crystal, case, theory, remark, result
amorphous oxide with a metal composition of In:Ga:Zn = 3:1:2, "O atom (bonded to 1 In and 3 Zn; 2.83 Å from the defect) at interstitial H (charge -1; as a hydroxyl; nearest metals Zn at 2.3 Å, Zn at 2.5 Å, In at 2.8 Å, In at 2.8 Å and Zn at 2.9 Å)", HSE06 on r²SCAN geometries, "such values missed their lab check; a learned potential made the glass; it may ionize in a larger cell; metals trap two of the electrons, and in HSE06 such forms are almost never as stable as charge +1", quadrupole coupling C_Q of ¹⁷O 1.83 MHz
melt-quenched amorphous InGaZnO4 (quench rate 3 K/ps), "O atom (bonded to 2 In and 2 Zn; to 1 In and 2 Zn without the defect; 3.79 Å from the defect) at an O vacancy holding one H (charge +1; as H on metal; the missing O was bonded to 2 Ga and 1 Zn; nearest metals Ga at 1.7 Å, Zn at 1.8 Å, Ga at 2.1 Å, Zn at 3.6 Å and In at 3.6 Å)", LAK on r²SCAN geometries, such values missed their lab check; a learned potential made the glass; includes a lasting rearrangement of the glass, quadrupole coupling C_Q of ¹⁷O -2.05 MHz
non-crystalline Ga2O3, "O atom (bonded to 3 Ga; 3.11 Å from the defect) at interstitial H (charge -1; as a hydroxyl; nearest metals Ga at 2.4 Å, Ga at 2.4 Å, Ga at 2.8 Å, Ga at 3.0 Å and Ga at 3.3 Å)", HSE06 on r²SCAN geometries, "such values missed their lab check; a learned potential made the glass; metals trap two of the electrons, and in HSE06 such forms are almost never as stable as charge +1; includes a lasting rearrangement of the glass", quadrupole coupling C_Q of ¹⁷O 5.22 MHz
amorphous oxide with a metal composition of In:Ga:Zn = 1:1:2, "O atom (bonded to 2 In and 1 Ga; 3.12 Å from the defect) at an O vacancy (charge 0; the missing O was bonded to 2 Ga and 1 Zn; nearest metals Ga at 1.6 Å, Ga at 1.6 Å, Zn at 2.4 Å, Zn at 3.2 Å and Zn at 3.6 Å)", HSE06 on r²SCAN geometries, such values missed their lab check; a learned potential made the glass, quadrupole coupling C_Q of ¹⁷O 5.85 MHz
amorphous oxide with a metal composition of In:Ga:Zn = 1:2:1, "O atom (bonded to 1 In and 2 Ga; 3.93 Å from the defect) at interstitial H (charge -1; as a hydroxyl; nearest metals Zn at 2.5 Å, Zn at 2.5 Å, Zn at 2.5 Å, Ga at 3.2 Å and Ga at 3.2 Å)", r2SCAN, "such values missed their lab check; a learned potential made the glass; metals trap two of the electrons, and in HSE06 such forms are almost never as stable as charge +1; includes a lasting rearrangement of the glass", quadrupole coupling C_Q of ¹⁷O 5.61 MHz; field-gradient asymmetry η 0.60
amorphous oxide with a metal composition of In:Ga:Zn = 1:3:2, "O atom (bonded to 2 Ga and 1 Zn at 1.90 to 1.98 Å), quenched, defect-free, sample ID 1", HSE06 on r²SCAN geometries, such values missed their lab check; a learned potential made the glass, quadrupole coupling C_Q of ¹⁷O 4.77 MHz
amorphous oxide with a metal composition of In:Ga:Zn = 2:1:1, "O atom (bonded to 4 In; 3.04 Å from the defect) at interstitial H (charge -1; as a hydroxyl; nearest metals In at 2.4 Å, In at 2.6 Å, Zn at 2.6 Å, In at 2.6 Å and In at 3.3 Å)", r2SCAN, "such values missed their lab check; a learned potential made the glass; it may ionize in a larger cell; metals trap two of the electrons, and in HSE06 such forms are almost never as stable as charge +1", quadrupole coupling C_Q of ¹⁷O -2.67 MHz; field-gradient asymmetry η 0.59
amorphous oxide with a metal composition of In:Ga:Zn = 4:2:3, "O atom (bonded to 2 In and 2 Zn at 2.00 to 2.21 Å), quenched, defect-free, sample ID 1", r²SCAN with semicore states, such values missed their lab check; a learned potential made the glass, quadrupole coupling C_Q of ¹⁷O 2.79 MHz
amorphous oxide with a metal composition of In:Ga:Zn = 1:4:1, "O atom (bonded to 3 Ga at 1.80 to 2.05 Å), quenched, defect-free, sample ID 2", HSE06 on r²SCAN geometries, such values missed their lab check; a learned potential made the glass, quadrupole coupling C_Q of ¹⁷O 5.17 MHz
"indium zinc oxide (amorphous, 2 In per 1 Zn)", "O atom (bonded to 2 In and 2 Zn; to 3 In and 2 Zn without the defect; 3.24 Å from the defect) at an O vacancy holding one H (charge -1; as H on metal; the missing O was bonded to 3 In; nearest metals In at 2.0 Å, In at 2.0 Å, In at 2.2 Å, In at 3.3 Å and In at 3.8 Å)", LAK on r²SCAN geometries, "such values missed their lab check; a learned potential made the glass; the structure isn't a minimum in HSE06; it may ionize in a larger cell; metals trap two of the electrons, and in HSE06 such forms are almost never as stable as charge +1; includes a lasting rearrangement of the glass", quadrupole coupling C_Q of ¹⁷O -2.60 MHz
amorphous oxide with a metal composition of In:Ga:Zn = 2:2:1, "O atom (bonded to 1 In and 2 Ga at 1.85 to 2.42 Å), quenched, defect-free, sample ID 8", HSE06 on r²SCAN geometries, such values missed their lab check; a learned potential made the glass, quadrupole coupling C_Q of ¹⁷O 3.51 MHz
amorphous oxide with a metal composition of In:Ga:Zn = 5:1:3, "O atom (bonded to 1 In, 1 Ga and 2 Zn; 3.17 Å from the defect) at interstitial H (charge +1; as a hydroxyl; nearest metals Zn at 2.2 Å, Ga at 2.5 Å, In at 2.7 Å, In at 2.7 Å and In at 2.7 Å)", LAK on r²SCAN geometries, such values missed their lab check; a learned potential made the glass; the structure isn't a minimum in HSE06, quadrupole coupling C_Q of ¹⁷O 2.98 MHz